First-principles data

Compound, Space group, System, Theory, Remark, Result
an antiparallel bilayer of CdBr2 sliding from AbC AcB to AbC BaC stacking, -, "sites lettered from the bottom, anions in capitals", rev-vdW-DF2, not checked against measurements; sensitive to the choice of valence shells, shear-type domain boundary energy (Frenkel-Kontorova) 0.373 eV/nm; tensile DW energy (FK model) 0.644 eV/nm; tensile domain wall width (Frenkel-Kontorova model) 4.92 nm
the gas-phase protolysis Ru(C2H5)Cp(CO)2 + HBr → RuCpBr(CO)2 + C2H6, -, -, ωB97M-V//ωB97X-D3(BJ), this method missed its lab check on transition metals' reaction enthalpies, 298 K reaction enthalpy -124.5 kJ/mol; ΔGr at 1 bar and 100 °C -127.3 kJ/mol; ΔGr at 1 bar and 200 °C -127.7 kJ/mol; ΔGr at 1 bar and 300 °C -127.9 kJ/mol; ΔGr at 1 bar and 400 °C -127.9 kJ/mol
zircon (ZrSiO4), -, "Al_Si, charge +1, spin 1, about C2 symmetry, nucleus: O with 1 Si at 1.63 Å and 2 Zr at 2.12 to 2.34 Å, 2.79 Å from the atom with the most spin, mean of 2 alike", HSE06, "a lower, rearranged state exists", atomic p spin population ρp (PAW sphere) 0.030 electrons
TaN, P-62m, Li_i, PBEsol on r²SCAN geometries, not checked against measurements; may not be converged with the cell's size, solution energy of Li relative to bulk Li 4.70 eV
"aqueous conversion of [RuO2(C4H4O6)(H2O)] (trigonal bipyramidal, triplet, ligand bound by 1 alcohol O and 1 carboxyl O, protonated at alcohol O and carboxyl O) to [RuO(C4H5O6)(OH)3] (square pyramidal, singlet, ligand bound by 1 alcohol O, protonated at alcohol O and carboxyl O ×2)", -, "balanced by liquid water; ligand, in any protonation state: L-tartrate", r²SCAN-D4/SMD//B3LYP-D4 with no outer waters, not checked against measurements, standard Gibbs energy change at 25 °C 10.1 kJ/mol
H interstitial in amorphous In-Ga-Zn-O (In:Ga:Zn = 1:2:1), -, "structure 4, 171 atoms per cell, EF = EC, μ = ½E(H2)", DD-PBE0, a learned potential made the glass; not checked against measurements, formation energy of the charge -1 defect at its most stable site as an OH group with two electrons trapped alongside -0.14 eV
amorphous In-Ga oxide (In:Ga = 2:1), -, "O atom (bonded to 2 In and 2 Ga; 3.35 Å from the defect) at an O vacancy (charge +2; the missing O was bonded to 2 In and 1 Ga; nearest metals Ga at 2.6 Å, In at 2.6 Å, In at 2.8 Å, In at 3.2 Å and In at 3.4 Å)", r2SCAN, such values missed their lab check; a learned potential made the glass; includes a lasting rearrangement of the glass, nuclear quadrupole coupling constant C_Q of ¹⁷O 2.63 MHz; ηQ 0.88
clean hexagonal La2O3(0001) after uptake of 11.6 HCl/nm², -, 1.20 nm² supercell, r²SCAN+rVV10, "a rebuilt layer, which a real surface needn't reach; from a provisional projection", bond-averaged ICOHP before surface treatment for the retained back bonds to oxygen of a raised surface lanthanum atom binding 4 added Cl -4.27 eV; ⟨ICOHP⟩ of intact La–O back bonds after modification (lifted surface La carrying 4 added Cl) -3.32 eV
zincblende GaAs, F-43m, "Au_Ga, charge 0, spin 1, about C3v symmetry, nucleus: As with 4 Ga at 2.45 to 2.47 Å, 6.19 Å from the atom with the most spin, mean of 6 alike", HSE06, "the ground state is unsure; sensitive to the k-mesh; rough, as it's sensitive to the k-mesh; the sign means little, as η is near 1", arsenic-75 quadrupolar coupling constant CQ 10.6 MHz; quadrupolar asymmetry parameter ηQ 0.92
F-43m ZnTe with [Cu_Zn] = 1.1×10²¹ cm⁻³ (6.25% of Zn sites), -, "periodically arranged neutral impurities, cell dimensions from r2SCAN+rVV10 for the undoped crystal, no spin-orbit interaction", LAK on r²SCAN geometries, "not checked against measurements; the mass is rough, as the band is strongly mixed", "carrier group velocity at the Fermi surface divided by that of the pristine host band, corrected for the array's zone folding 0.93"
single Br atom inserted into amorphous WSi2, -, "no ZPVE, mean of per-cell values", PBEsol on rescaled r²SCAN geometries, "not checked against measurements; a site's energy may be too low, if the glass itself settled; a most stable site has a host atom moved to another place, and a lower one may have been missed; leaves out a cell with no converged saddle; for H in metallic glasses such barriers are mostly above the measured ones; a learned potential made the glass", diffusion activation energy 3.91 eV
"amorphous multicomponent oxide with In, Ga and Zn cations in a mole ratio of 1:3:2", -, "O atom (bonded to 2 In and 1 Ga; 3.22 Å from the defect) at an O vacancy with one H 2.5 Å away (charge -1; as H on metal; the missing O was bonded to 2 In, 1 Ga and 1 Zn; the metals nearest to the vacant site are In at 1.8 Å, In at 1.9 Å, Ga at 2.3 Å, Zn at 2.5 Å and Zn at 3.7 Å)", r2SCAN, "such values missed their lab check; a learned potential made the glass; metals trap two of the electrons, and in HSE06 such forms are almost never as stable as charge +1", nuclear quadrupole coupling constant C_Q of ¹⁷O 3.14 MHz; ηQ 0.41
bare (100)-oriented TiN surface, -, "one impact of a neutral 50 eV Ar atom, incident at 55° from the normal, on a line that passes 1.00 Å from N at the top and 0.68 Å from Ti 0.2 Å below the top, slab at 0 K, depths below the host's highest atom, negative above it", r²SCAN molecular dynamics, "one trajectory, not a mean", projectile nearest-neighbour distance after 0.8 fs 4.23 angstrom; projectile nearest-neighbour distance after 5 fs 3.91 angstrom; projectile nearest-neighbour distance after 9.2 fs 3.58 angstrom; projectile nearest-neighbour distance after 13.4 fs 3.18 angstrom; projectile nearest-neighbour distance after 17.6 fs 2.79 angstrom; projectile nearest-neighbour distance after 21.8 fs 2.52 angstrom
rutile SnO2, -, "Ga_Sn–In_Sn pair, energetically preferred configuration in each charge state", r2SCAN, the pair may not be bound; not checked against measurements, "minimum eigenvalue of the elastic dipole tensor P(q = -2), electron chemical potential at the VBM (positive for a defect that expands the host) -0.3 eV; intermediate principal double-force moment of the defect (elastic dipole, positive = expansive), charge -2, Fermi level at the top of the valence band 0.1 eV; largest principal value of the elastic dipole tensor in charge state -2 with the Fermi level at the VBM (positive for lattice expansion) 3.1 eV"
dissociation of adsorbed IrF6 into adsorbed IrF5 and F on B-precovered Ir(211) (3.7 B atoms per nm²), -, supercell area of 1.09 nm², r²SCAN+rVV10//rev-vdW-DF2, the same calculation in rev-vdW-DF2 missed its lab check on clean surfaces' barriers; the clean surface was searched harder than the layer; the clean surface's value is doubtful; further bonds break past the saddle, difference in gas-referenced transition-state energy between the covered and clean surfaces (covered − clean) -0.95 eV
aqueous [Hf(C9H6NO)(OH)3(H2O)], -, "distorted octahedral, singlet, ligand bound by 1 phenolic O and 1 ring N; ligand, in any protonation state: 8-hydroxyquinolinate", ωB97M-V/SMD//B3LYP-D4 with no outer waters, -, q_IAO(Hf) 1.69 e; intrinsic atomic orbital charge on the 8-hydroxyquinolinate ligand -0.42 e; average net charge per OH⁻ ligand from IAO population analysis -0.48 e; IAO-derived charge of the aquo ligand 0.17 e; q_IAO(most positive H) 0.438 e
baddeleyite (ZrO2), -, "Cl_O–Ta_Zr pair, charge -1, spin 1/2, on the O site with 3 Zr at a mean 2.09 Å, about C1 symmetry, nucleus: Zr with 6 O at 2.03 to 2.26 Å and 1 Cl at 2.60 Å, 3.64 Å from the atom with the most spin", PBEsol on HSE06 geometries, hardly checked against measurements for such a metal; this charge is never the stable one; the isotropic part is numerically unsure by about 3 MHz; the isotropic part lacks core polarization, isotropic ⁹¹Zr HFCC -17.0 MHz
a 3-atom Mg cluster on Ti(0001), -, "lowest form found, unreacted with the surface", r²SCAN+rVV10, this method missed its lab check; the slab's magnetism may be an artefact, energy gain per atom on clustering of isolated adatoms (positive if clustering is favourable) -0.07 eV; E_form per atom (vs. bulk metal) -0.26 eV; cluster binding energy per atom with respect to atoms in vacuum (> 0 if bound) 2.07 eV
the reaction AlH(CH3)2* → Al(CH3)2* + H* on Al-terminated Al3Ta(110) precovered with 8.6 Cl per nm², -, 1.4 nm² cell, harmonic transition-state theory on rev-vdW-DF2, "this method missed its lab check on clean surfaces' barriers; the layer has a lower arrangement that the search missed; the surface itself rearranges; counts from the reactant's rearranged layer; may include a further rebuilding of the surface; the barrier may be too low, as DFT didn't follow the whole path", "log10(reaction probability per collision from the gas) at 300 °C, site blocking by the layer ignored 0.0"
zincblende BN, -, "Mn_B, overall spin moment 1 μB when the defect charge is +1, 2 μB when it is 0, metastable arrangement when it is 0", r2SCAN, a lower electronic state was found; this method missed its lab check, E(+/0) - E_VBM 2.07 eV; E_CBM - E(+/0) 2.93 eV
amorphous Ta3N5 with one added Sn atom, -, "q = +2, EF = Eg/2 above the VBM, average of the lowest-energy sites of all cells", r2SCAN, not checked against measurements; a learned potential made the glass, solution energy relative to bulk Sn -0.71 eV; solution energy referenced to the isolated Sn atom -3.84 eV
non-crystalline AlN, -, "reaction Al-N + H2S → Al-SH + H-N of one molecule with one Al-N bond, one reaction site selected for a low transition state, bond length 1.84 Å, 4 N on the attacked Al, 4 Al on the leaving N, angles to that bond at N of 87°, 119° and 125°", r²SCAN on r²SCAN+rVV10 geometries, "barely checked against measurements; a learned potential made the glass; other bonds change too; probably about 0.2 eV too low, to judge by coupled cluster on molecules; the search is unsure in glasses with a metal; the attacked bond doesn't fully break", E(TS) − E(free molecule) − E(empty glass) 2.37 eV; transition-state energy above the molecule's lowest state beside the bond 0.67 eV
gaseous WO2(NEtMe)2, -, name: bis(ethylmethylamido)dioxotungsten, binary-encounter-Bethe (BEB) theory on G0W0 levels//ωB97X-D3(BJ), not checked against measurements, total electron ionization (EI) cross-section maximum 30.2 Å²; electron ionization (EI) cross-section peak energy 78 eV
ZnGaInO4, P2/m, "Hf_In–v_Ga pair, ordered cation arrangement, at the In site with 6 O nearest neighbours, mean distance 2.19 Å, net magnetization 1 μB in charge state -1 and 0 μB in charge state -2", DD-r²SCAN, "from an extrapolated curve; such barriers missed their lab check, and real ones can be far lower", "ΔEb for hole capture, q = -2 (classical, from potential energy curves along the configuration coordinate) 0.26 eV"
"amorphous multicomponent oxide with In, Ga and Zn cations in a mole ratio of 3:2:1", -, "In atom (bonded to 6 O at 2.12 to 2.19 Å), quenched structure 3, no defects", r²SCAN with semicore states, "such values missed their lab check, which had only other elements; a learned potential made the glass; the sign means little, as η is near 1", ¹¹⁵In NQCC (C_Q) 91 MHz
the aqueous cleavage of the Ge-O bond of Ge(GeH3)2(OH)-OGeH3 (a cluster model of germanium's native oxide) by HF2⁻, -, "3 further explicit waters, etchant at 1 mol/L, associative path", ωB97M-V/SMD//B3LYP-D4, "this method missed its lab check; no saddle was found, so a constrained structure stands in for it", "TS2 electronic energy (Ge-O bond breaks, vs. free reactants) -32.1 kJ/mol"
GaN, P63mc, "Sc on Ga's site at the threading screw (c-type) dislocation, Burgers vector [0001], line along [0001], lowest core structure found, one defect per 10.4 Å of line", HSE06 on r²SCAN geometries, the same calculation in r2SCAN missed its lab check in Si, "segregation energy to the dislocation for charge state 0, sign chosen so that positive means attraction 0.89 eV"
monoclinic HfO2, -, "Lu_Hf–Si_Hf pair, charge 0, spin 1/2, about C1 symmetry, nucleus: O with 1 Si at 1.74 Å, 1 Hf at 2.24 Å and 1 Lu at 2.85 Å, 2.12 Å from the atom with the most spin", HSE06, "a lower, rearranged state exists", ¹⁷O isotropic hyperfine coupling constant -68.2 MHz; anisotropic ¹⁷O hyperfine coupling constant b (A∥ = a + 2b) -78.3 MHz; oxygen-17 quadrupole coupling constant (QCC) 8.35 MHz; quadrupolar asymmetry parameter ηQ 0.58; spin-up minus spin-down electron count in the atom's Voronoi cell 0.480 electrons; atomic s spin population ρs (PAW sphere) 0.012 electrons
clean nickel (111) surface, -, "ordered monolayer of the thiol C12H10S (R-SH → RS* + ½ H2, R = biphenyl-4-yl), Γ = 4.81 molecules nm⁻², 2/cell", rev-vdW-DF2, this kind of calculation missed its lab check, "d_SAM (top uncoated-surface atom to top adsorbate atom, excl. H) 10.1 angstrom"
a single Ga adatom on bare anatase TiO2(101), -, -, PBEsol, the same calculation in r2SCAN+rVV10 missed its lab check on barriers, "ΔE_hop, easy direction 0.400 eV"
wurtzite-type Al0.75Sc0.25N containing 2.08 at.% substitutional phosphorus on an anion basis, -, "cell relaxed to zero stress, single Al36Sc12PN47 SQS, lowest-energy polarization inversion path found with no imposed uniformity, 48 f.u.", PBEsol, not checked against measurements, energy barrier for polarization reversal 66.1 meV per formula unit
a bilayer of GaSe-type GaInTe2 (Te-Ga-In-Te from the bottom) on GaSe-type GaInTe2 (Te-In-Ga-Te from the bottom) sliding from AbbA BaaB to AbbA CbbC stacking, -, "sites lettered from the bottom, anions in capitals", r²SCAN+rVV10, not checked against measurements, "lattice constant (fixed at the monolayer value) 4.176 angstrom; magnitude of the electrostatic potential step across a lone GaSe-type GaInTe2 layer on this lattice 0.125 V; interlayer binding energy (in AbbA CbbC stacking) 14.43 meV/Å²; Eb,slide out of AbbA CbbC stacking 22.96 meV per unit cell; sliding barrier per area (out of AbbA CbbC stacking) 1.520 meV/Å²; sliding barrier per unit cell out of AbbA BaaB stacking 19.46 meV per unit cell"